nickel digermanide [Fm$\bar{3}$m], (311) surface, 8.5 Å thick film / GAM / work function: 4.5 eV
Pd4Cu3Ga2, (10-10) film, about 7 Å thick (on the ordered crystal's own axes), with Zn for the outermost Cu / PBEsol / work function: 4.6 eV